First-principles data

monoclinic BiS₂ (space group C2/m, #12), Cl-for-S substitution, site 4i at 0.16 0 0.84
functional: r²SCAN+rVV10 with HSE06 band edges
ZPL for capture of a valence-band hole (initial charge state -1): 0.89 eV
E_rel (h⁺ capture at q = -1): 0.48 eV
mean phonon energy ħω for hole capture at q = -1: 20 meV
lower limit of the Huang-Rhys parameter for hole capture at q = -1: 23.8
classical barrier for nonradiative hole capture in charge state -1: 0.09 eV
Eem (radiative h⁺ capture, initial charge -1): 0.41 eV

RbHfF5 (space group Cmce), Sc on Hf's site
functional: r²SCAN with HSE06 band edges
zero-phonon energy for electron capture at a centre of charge 0: 7.36 eV
lattice relaxation energy for electron capture by the 0 charge state: 2.61 eV
mean phonon energy of the q → q − 1 electron-capture transition with q = 0: 47 meV
Huang–Rhys factor (lower bound) for electron capture in the 0 charge state: 55.8
classical CC-diagram barrier to nonradiative electron trapping by a defect of charge 0: 2.15 eV
Eem (radiative e⁻ capture, initial charge 0): 4.74 eV

t-ZrO₂, Fe interstitial
functional: r²SCAN with HSE06 band edges
remark: further charges may be stable
zero-phonon energy for electron capture at a centre of charge +3: 3.10 eV
lattice relaxation energy for electron capture by the +3 charge state: 0.91 eV
mean phonon energy of the q → q − 1 electron-capture transition with q = +3: 67 meV
Huang–Rhys factor (lower bound) for electron capture in the +3 charge state: 13.6
classical CC-diagram barrier to nonradiative electron trapping by a defect of charge +3: 1.31 eV
Eem (radiative e⁻ capture, initial charge +3): 2.19 eV

rhombohedral Ba₃Al₃As₅ (space group R-3c, #167), As on the Al site, site 36f at 0.03 0.48 0.05
functional: r²SCAN+rVV10 with HSE06 band edges
ZPL for capture of a valence-band hole (initial charge state -1): 1.22 eV
E_rel (h⁺ capture at q = -1): 0.46 eV
mean phonon energy ħω for hole capture at q = -1: 20 meV
lower limit of the Huang-Rhys parameter for hole capture at q = -1: 23.1
classical barrier for nonradiative hole capture in charge state -1: 0.31 eV
Eem (radiative h⁺ capture, initial charge -1): 0.76 eV

Ba3As14 (space group P21/c), Ba vacancy, site 4e at 0.18 0.16 0.37
functional: r²SCAN+rVV10 with HSE06 band edges
remark: further charges may be stable
zero-phonon energy for electron capture at a centre of charge +2: 1.11 eV
lattice relaxation energy for electron capture by the +2 charge state: 0.27 eV
mean phonon energy of the q → q − 1 electron-capture transition with q = +2: 16 meV
Huang–Rhys factor (lower bound) for electron capture in the +2 charge state: 16.5
classical CC-diagram barrier to nonradiative electron trapping by a defect of charge +2: 0.67 eV
Eem (radiative e⁻ capture, initial charge +2): 0.84 eV

hexagonal SiP₂O₇ (space group P6₃/m, #176), H interstitial
functional: r²SCAN with HSE06 band edges
ZPL for capture of a valence-band hole (initial charge state -1): 4.34 eV
E_rel (h⁺ capture at q = -1): 2.74 eV
Eem (radiative h⁺ capture, initial charge -1): 1.61 eV
emission FWHM at 300 K for hole capture in charge state -1: 1.03 eV

hexagonal Rb₂Se₂ (space group P-62m, #189), O-for-Se substitution, site 2e at 0 0 0.3
functional: r²SCAN+rVV10 with HSE06 band edges
zero-phonon energy for electron capture at a centre of charge +1: 1.27 eV
lattice relaxation energy for electron capture by the +1 charge state: 0.69 eV
Eem (radiative e⁻ capture, initial charge +1): 0.58 eV
PL FWHM (300 K, electron capture, initial charge +1): 0.48 eV

antiperovskite Mg₃BiN, Co-for-Mg substitution
functional: r²SCAN with HSE06 band edges
ZPL for capture of a valence-band hole (initial charge state -1): 0.84 eV
E_rel (h⁺ capture at q = -1): 0.27 eV
mean phonon energy ħω for hole capture at q = -1: 42 meV
lower limit of the Huang-Rhys parameter for hole capture at q = -1: 6.5
classical barrier for nonradiative hole capture in charge state -1: 0.30 eV
Eem (radiative h⁺ capture, initial charge -1): 0.57 eV

RuPSe (space group P21/c), Br on Se's site
functional: r²SCAN with HSE06 band edges
ZPL for capture of a valence-band hole (initial charge state 0): 0.49 eV
E_rel (h⁺ capture at q = 0): 0.18 eV
mean phonon energy ħω for hole capture at q = 0: 31 meV
lower limit of the Huang-Rhys parameter for hole capture at q = 0: 6.0
classical barrier for nonradiative hole capture in charge state 0: 0.13 eV
Eem (radiative h⁺ capture, initial charge 0): 0.31 eV

Rb2WO4 (space group C2/m), Cl on O's site, site 8j at 0.14 0.27 0.08
functional: r²SCAN with HSE06 band edges
remark: further charges may be stable
ZPL for capture of a valence-band hole (initial charge state 0): 4.14 eV
E_rel (h⁺ capture at q = 0): 1.49 eV
mean phonon energy ħω for hole capture at q = 0: 48 meV
lower limit of the Huang-Rhys parameter for hole capture at q = 0: 31.2
classical barrier for nonradiative hole capture in charge state 0: 1.17 eV
Eem (radiative h⁺ capture, initial charge 0): 2.65 eV

rhombohedral ScI₃ (space group R-3, #148), Zn-for-Sc substitution
functional: r²SCAN+rVV10 with HSE06 band edges
remark: further charges may be stable
zero-phonon energy for electron capture at a centre of charge 0: 2.26 eV
lattice relaxation energy for electron capture by the 0 charge state: 0.87 eV
mean phonon energy of the q → q − 1 electron-capture transition with q = 0: 14 meV
Huang–Rhys factor (lower bound) for electron capture in the 0 charge state: 61.9
classical CC-diagram barrier to nonradiative electron trapping by a defect of charge 0: 0.55 eV
Eem (radiative e⁻ capture, initial charge 0): 1.39 eV

cerussite (PbCO3) (space group Pnma), N on O's site, site 4c at 0.1 0.25 0.59
functional: r²SCAN with HSE06 band edges
zero-phonon energy for electron capture at a centre of charge 0: 2.83 eV
lattice relaxation energy for electron capture by the 0 charge state: 1.42 eV
mean phonon energy of the q → q − 1 electron-capture transition with q = 0: 64 meV
classical CC-diagram barrier to nonradiative electron trapping by a defect of charge 0: 0.35 eV
Eem (radiative e⁻ capture, initial charge 0): 1.41 eV
PL FWHM (300 K, electron capture, initial charge 0): 0.77 eV